DFT results

Crystal  Space group  Theory  Remark  Formation energy [eV atom⁻¹]  measured
Pt2CuAl  Pmmm  RPA@r2SCAN  -  -0.72  -
Zr6CuP2  P-62m  MS2  doubtful: it includes the strain energy of another functional's geometry  -0.78  -
Mg2Zn3S2Se3  R3m  PET-OMat-S (machine-learned potential)  -  -0.96  -
KNaSn2Bi2  P4mm  DFT-r2SCAN  -  -0.16  -
NbWGe  P-62m  DFT-PBEsol  -  -0.24  -
NbVMo  P3m1  SevenNet-l3i5 (machine-learned potential)  -  -0.09  -
WAu4  R-3m  PET-OMat-S (machine-learned potential)  -  0.16  -
NbNi  P4/nmm  PET-OMat-S (machine-learned potential)  -  -0.14  NbNi (phase not stated): formation enthalpy = -45.2 kJ/mol